Computed values

At the SCAN level, Ti₅Se₃S in Cm, No. 8 shows a density of states within about 0.2 eV of the Fermi level of 0.709 states/eV per atom.

According to r²SCAN, HfTi₂Cr₂N₅ in R3m, No. 160 has a density of states within about 0.2 eV of the Fermi level of 0.260 states/eV per atom, a spin polarisation near the Fermi level of -13.17 % and a largest spin moment on one atom of 2.518 μB.

At the TPSS level, Y₂Pt₃Pd₃ in Pmmm, No. 47 (+3% (001) biaxial strain) shows a density of states within about 0.2 eV of the Fermi level of 0.698 states/eV per atom.

According to AM05, MgCoCuZn in Pmmm, No. 47 has a density of states within about 0.2 eV of the Fermi level of 0.522 states/eV per atom and a mean Fermi velocity of 3.534 10⁵ m/s.

According to r²SCAN, ZnNi₅ in Cmmm, No. 65 (+3% strain applied along the [100] axis) has a density of states within about 0.2 eV of the Fermi level of 0.964 states/eV per atom, a spin polarisation near the Fermi level of -61.48 % and a largest spin moment on one atom of 0.567 μB.

According to r²SCAN, Zr₃ZnIn₂ in P4/mmm, No. 123 has a density of states within about 0.2 eV of the Fermi level of 0.657 states/eV per atom, a shear modulus (Hill average) of 49.42 GPa, a Young's modulus (Hill average) of 128.0 GPa, an elastic constant C11 of 152.1 GPa, an elastic constant C12 of 77.56 GPa and an elastic constant C13 of 82.25 GPa.

At the GGA-PBEsol level, IrAgCoCu in P3m1 (on the lattice of IrRhCoCu) shows a density of states within about 0.2 eV of the Fermi level of 0.966 states/eV per atom, a mean Fermi velocity of 3.092 10⁵ m/s, a spin polarisation near the Fermi level of -18.79 % and a largest spin moment on one atom of 1.681 μB.

At the r²SCAN level, Mn₂IrCo₂PdGa₂ in P4̄m2, No. 115 (-1.2% (001) biaxial strain) shows a density of states within about 0.2 eV of the Fermi level of 0.342 states/eV per atom, a spin polarisation near the Fermi level of 24.53 %, a largest spin moment on one atom of 3.552 μB, an energy relative to the unstrained cell of 2.365 meV/atom and a mean in-plane stress, positive in tension of -2.058 GPa.

According to TASK, Ti4Mn3Pd in P4/mmm (+1.6% uniaxial strain along [110]) (remark: doubtful) has a density of states within about 0.2 eV of the Fermi level of 0.822 states/eV per atom, a spin polarisation near the Fermi level of -45.76 % and a largest spin moment on one atom of 3.535 μB.

At the r²SCAN level, Pb4HgTe5 in I4/mmm (+2% biaxial strain in the (001) plane, other dimensions held) (remark: doubtful: the average over energy may be far from the value at the Fermi level itself, and can even change the other way) shows a density of states within about 0.2 eV of the Fermi level of 0.168 states/eV per atom.

According to optPBE-vdW, Y2RuZnC in P4/mmm (-2% biaxial strain in the (100) plane) has a density of states within about 0.2 eV of the Fermi level of 0.327 states/eV per atom, an energy relative to the unstrained cell of 16.44 meV/atom and a mean in-plane stress, positive in tension of -7.106 GPa.

At the r²SCAN+rVV10 level, V₂O in P3̄m1, No. 164 (constrained to the Ti₂O lattice) shows a density of states within about 0.2 eV of the Fermi level of 1.376 states/eV per atom and a mean Fermi velocity of 2.538 10⁵ m/s.

At the rev-vdW-DF2 level, ReMoSe₄ in Cmm2, No. 35 shows a density of states within about 0.2 eV of the Fermi level of 0.444 states/eV per atom.

According to v2-sregTM, RhNi₇ in Fm3̄m, No. 225 (-2.4% equibiaxial strain in (001), other strain components zero) has a density of states within about 0.2 eV of the Fermi level of 1.311 states/eV per atom, a spin polarisation near the Fermi level of -64.24 % and a largest spin moment on one atom of 0.801 μB.

According to r²SCAN, Zr₂PdMn₃Al₂ in P3m1, No. 156 has a density of states within about 0.2 eV of the Fermi level of 0.443 states/eV per atom, a spin polarisation near the Fermi level of -30.03 % and a largest spin moment on one atom of 3.905 μB.

At the HSE12s level, CrB-type ScSi (+3% equibiaxial strain in (100), other strain components zero) shows a density of states within about 0.2 eV of the Fermi level of 0.429 states/eV per atom and a mean Fermi velocity of 5.615 10⁵ m/s.